First-principles data

When rhombohedral YScSbSe (R3m, #160) is calculated with r2SCAN, the formation energy is -1.57 eV/atom.